r2SCAN gives an O atom (bonded to 3 In and 1 Ga; 2.93 Å from the defect) at an O vacancy (charge 0; the missing O was bonded to 1 In and 2 Ga; nearest metals In at 1.7 Å, Ga at 1.8 Å, Ga at 2.6 Å, Ga at 3.1 Å and In at 3.8 Å) in amorphous In-Ga-Zn-O (In:Ga:Zn = 3:2:1) (remark: such values missed their lab check; a learned potential made the glass; the sign means little, as η is near 1) a ¹⁷O quadrupolar coupling constant C_Q of 1.95 MHz and an EFG asymmetry parameter η of 1. HSE06 on r2SCAN geometries predicts that an O atom (bonded to 3 In and 1 Ga at 2.00 to 2.29 Å) in amorphous indium gallium oxide with an atomic In:Ga ratio of 2:1 (defect-free, quenched sample 6) (remark: such values missed their lab check; a learned potential made the glass) has a ¹⁷O quadrupolar coupling constant C_Q of 1.07 MHz. LAK on r2SCAN geometries predicts that an O atom (bonded to 4 Zn; 2.39 Å from the defect) at an O vacancy holding two H (charge 0; as two H on metals; the missing O was bonded to 1 Ga and 3 Zn; nearest metals Ga at 1.6 Å, Zn at 2.1 Å, Zn at 2.2 Å, Zn at 3.0 Å and Zn at 3.5 Å) in amorphous Ga-Zn oxide (Ga:Zn = 1:5) (remark: such values missed their lab check; a learned potential made the glass; includes a lasting rearrangement of the glass) has a ¹⁷O quadrupolar coupling constant C_Q of -1.10 MHz. HSE06 on r2SCAN geometries gives an O atom (bonded to 2 In and 2 Zn; 3.05 Å from the defect) at an O vacancy holding two H (charge +2; as one H on metal and a hydroxyl; the missing O was bonded to 2 In, 1 Ga and 1 Zn; nearest metals In at 2.2 Å, Zn at 2.2 Å, In at 2.3 Å, Ga at 2.3 Å and In at 3.4 Å) in amorphous In-Ga-Zn-O (In:Ga:Zn = 5:1:3) (remark: such values missed their lab check; a learned potential made the glass) a ¹⁷O quadrupolar coupling constant C_Q of 3.46 MHz.